Simulation summary

LaPdGa (P-6m2), Hg substituting for Ga, 1 in 12 by DFT (r2SCAN) -> substitution energy 0.4 eV
GaAl3P2Sb2 (Cm), Ge substituting for Sb (site 2 of 2), 1 in 12 by DFT (r2SCAN) -> substitution energy 0.8 eV
VMoS3Se (P1), Sb_Mo (next to 4 S and 2 Se), 1 in 4 by rVV10 -> substitution energy 4.1 eV
PdZn8 (I4/mmm), Li substituting for Zn (next to 2 Pd and 10 Zn), 1 in 24 by SevenNet-0 (machine-learned potential) -> substitution energy -0.7 eV